DFT results

Crystal & Case & Theory & Remark & Result \\
\hline
gaseous CoS2 & name: cobalt disulfide & PBE0-D3(BJ)//ωB97X-D3(BJ) & the doublet is spin-contaminated, so the true gap may differ much; a ground state's spin is unsure & ΔE_elec (doublet − sextet) 0.13 eV \\
gaseous RuS⁺ & sextet, cation of: ruthenium monosulfide & ωB97M-V//ωB97X-D3(BJ) & the doublet is spin-contaminated, so the true gap may differ much; a ground state's spin is unsure & ΔE_elec (doublet − sextet) 0.41 eV \\
gaseous MoCl(NCMe) & name: (acetonitrile)chloromolybdenum & r2SCAN-D4//ωB97X-D3(BJ) & the doublet is spin-contaminated, so the true gap may differ much; a ground state's spin is unsure & ΔE_elec (doublet − sextet) 0.51 eV \\
gaseous Mo(CO)(PMe3)⁺ & sextet, cation of: carbonyl(trimethylphosphine)molybdenum & r2SCAN-D4//ωB97X-D3(BJ) & the doublet is spin-contaminated, so the true gap may differ much & ΔE_elec (doublet − sextet) 0.49 eV \\
gaseous Mo(EtCp) & name: (ethylcyclopentadienyl)molybdenum & B2GP-PLYP-D3(BJ)//ωB97X-D3(BJ) & - & ΔE_elec (doublet − sextet) 0.10 eV; ΔE_elec (quartet − sextet) 0.10 eV \\
gaseous Mo(PMe3)2⁻ & sextet, anion of: bis(trimethylphosphine)molybdenum & ωB97M-V//ωB97X-D3(BJ) & the doublet is spin-contaminated, so the true gap may differ much; a ground state's spin is unsure; more diffuse functions might bind the anion more; the ion is at best metastable & ΔE_elec (doublet − sextet) 0.28 eV \\